{"formula": "bare InP(110) surface", "case": "neutral Bi atom on P's site, 1.47 nm² cell", "xc": "RPBE//r²SCAN+rVV10", "remark": "r2SCAN+rVV10 missed its lab check", "segregation energy from the sixth atomic layer to the top atomic layer (negative if favourable) [eV]": -1.19, "segregation energy from the sixth atomic layer to the second atomic layer (negative if favourable) [eV]": -0.18, "segregation energy from the sixth atomic layer to the third atomic layer (negative if favourable) [eV]": -0.19, "segregation energy from the sixth atomic layer to the fourth atomic layer (negative if favourable) [eV]": -0.02}
{"formula": "bare GaSb(110) surface", "case": "neutral Sn atom on Ga's site, 1.58 nm² cell", "xc": "r²SCAN+rVV10", "remark": "this method missed its lab check", "segregation energy from the sixth atomic layer to the top atomic layer (negative if favourable) [eV]": -0.91, "segregation energy from the sixth atomic layer to the second atomic layer (negative if favourable) [eV]": -0.33, "segregation energy from the sixth atomic layer to the third atomic layer (negative if favourable) [eV]": -0.23, "segregation energy from the sixth atomic layer to the fourth atomic layer (negative if favourable) [eV]": -0.12}
{"formula": "bare InSb(110) surface", "case": "neutral Al atom on In's site, 1.80 nm² cell", "xc": "HSE06-D3(BJ)//r²SCAN+rVV10", "remark": "r2SCAN+rVV10 missed its lab check", "segregation energy from the sixth atomic layer to the top atomic layer (negative if favourable) [eV]": 0.25, "segregation energy from the sixth atomic layer to the second atomic layer (negative if favourable) [eV]": -0.03, "segregation energy from the sixth atomic layer to the third atomic layer (negative if favourable) [eV]": -0.01, "segregation energy from the sixth atomic layer to the fourth atomic layer (negative if favourable) [eV]": 0.00}
{"formula": "bare InN(10-10) surface", "case": "neutral Y atom on In's site, 1.61 nm² cell", "xc": "HSE06-D3(BJ)//r²SCAN+rVV10", "remark": "r2SCAN+rVV10 missed its lab check", "segregation energy from the sixth atomic layer to the top atomic layer (negative if favourable) [eV]": -0.24, "segregation energy from the sixth atomic layer to the second atomic layer (negative if favourable) [eV]": -0.06, "segregation energy from the sixth atomic layer to the third atomic layer (negative if favourable) [eV]": 0.05, "segregation energy from the sixth atomic layer to the fourth atomic layer (negative if favourable) [eV]": 0.01}
{"formula": "bare InN(10-10) surface", "case": "neutral Ge atom on In's site, 1.61 nm² cell", "xc": "RPBE//r²SCAN+rVV10", "remark": "r2SCAN+rVV10 missed its lab check", "segregation energy from the sixth atomic layer to the top atomic layer (negative if favourable) [eV]": -0.09, "segregation energy from the sixth atomic layer to the second atomic layer (negative if favourable) [eV]": -0.65, "segregation energy from the sixth atomic layer to the third atomic layer (negative if favourable) [eV]": 0.01, "segregation energy from the sixth atomic layer to the fourth atomic layer (negative if favourable) [eV]": -0.13}
{"formula": "clean GaSb(110)", "case": "neutral Bi atom on Sb's site, 1.58 nm² cell", "xc": "HSE06-D3(BJ)//r²SCAN+rVV10", "remark": "r2SCAN+rVV10 missed its lab check", "segregation energy from the sixth atomic layer to the top atomic layer (negative if favourable) [eV]": -0.30, "segregation energy from the sixth atomic layer to the second atomic layer (negative if favourable) [eV]": -0.02, "segregation energy from the sixth atomic layer to the third atomic layer (negative if favourable) [eV]": -0.03, "segregation energy from the sixth atomic layer to the fourth atomic layer (negative if favourable) [eV]": -0.01}
{"formula": "bare InSb(110) surface", "case": "neutral Te atom on Sb's site, 1.80 nm² cell", "xc": "HSE06-D3(BJ)//r²SCAN+rVV10", "remark": "r2SCAN+rVV10 missed its lab check; its electronic state is in doubt; may include the trapping of the dopant's carrier", "segregation energy from the sixth atomic layer to the top atomic layer (negative if favourable) [eV]": -0.85, "segregation energy from the sixth atomic layer to the second atomic layer (negative if favourable) [eV]": -0.39, "segregation energy from the sixth atomic layer to the third atomic layer (negative if favourable) [eV]": -0.18, "segregation energy from the sixth atomic layer to the fourth atomic layer (negative if favourable) [eV]": -0.12}
{"formula": "bare GaP(110) surface", "case": "neutral B atom on Ga's site, 1.25 nm² cell", "xc": "rev-vdW-DF2//r²SCAN+rVV10", "remark": "r2SCAN+rVV10 missed its lab check", "segregation energy from the sixth atomic layer to the top atomic layer (negative if favourable) [eV]": -0.05, "segregation energy from the sixth atomic layer to the second atomic layer (negative if favourable) [eV]": -0.11, "segregation energy from the sixth atomic layer to the third atomic layer (negative if favourable) [eV]": -0.06, "segregation energy from the sixth atomic layer to the fourth atomic layer (negative if favourable) [eV]": -0.03}
{"formula": "clean InP(001) with the (2×4) mixed-dimer reconstruction", "case": "neutral Cd atom on In's site, 2.77 nm² cell", "xc": "RPBE//r²SCAN+rVV10", "remark": "r2SCAN+rVV10 missed its lab check", "segregation energy from the sixth atomic layer to the top atomic layer (negative if favourable) [eV]": -0.50, "segregation energy from the sixth atomic layer to the second atomic layer (a fourfold site next to one cation) (negative if favourable) [eV]": -0.24, "segregation energy from the sixth atomic layer to the second atomic layer (a fourfold site next to two cations) (negative if favourable) [eV]": -0.33, "segregation energy from the sixth atomic layer to the second atomic layer (a threefold site next to one cation) (negative if favourable) [eV]": -0.56, "segregation energy from the sixth atomic layer to the fourth atomic layer (negative if favourable) [eV]": -0.21}